Computed values

formula, symmetry, system, theory, remark, energy of formation [eV]
barium lanthanum oxide (BaLaO), "P4/nmm, No. 129", "neutral O vacancy (V_O), 24-atom host supercell, chemical potentials taken from the elemental phases", DFT-HSE06, doubtful: it includes the strain energy of another functional's geometry, 6.40
Ga4Al6P5Sb5, "P1, No. 1", "neutral Sb vacancy (V_Sb) (site 3 of 5), 40-atom host supercell, chemical potentials taken from the elemental phases", MACE-MPA-0 (machine-learned potential), -, 2.44
intermetallic Sr2ScPt4Zn3, "P-4m2, No. 115", "neutral Sc vacancy (V_Sc), 40-atom host supercell, chemical potentials taken from the elemental phases", DFT-r2SCAN, -, 2.53
strontium gold antimonide (Sr2AuSb), "P4/mmm, No. 123", "neutral Sr vacancy (V_Sr), 32-atom host supercell, chemical potentials taken from the elemental phases", MACE-MPA-0 (machine-learned potential), -, 2.20
Mo2SSe2Te, -, "neutral Mo vacancy (V_Mo) (next to 2 S, 2 Se and 2 Te) in a sheet, 36-atom host supercell, chemical potentials taken from the elemental phases", DFT-r2SCAN, -, 5.43
Sn3Ge3STe5, "P1, No. 1", "neutral Ge vacancy (V_Ge) (next to 2 S and 4 Te), 24-atom host supercell, chemical potentials taken from the elemental phases", DFT-PBEsol, -, 0.30
titanium platinum nickel silicide (TiPt4Ni3Si8), "Pm, No. 6", "neutral Ti-on-Ni antisite (Ti_Ni) (site 2 of 3), 32-atom host supercell, chemical potentials taken from the elemental phases", DFT-r2SCAN, -, 0.02
Pb3Sn2S4Se, "Imm2, No. 44", "neutral Sn vacancy (V_Sn) (site 2 of 2), 30-atom host supercell, chemical potentials taken from the elemental phases", DFT-PBEsol, -, 1.26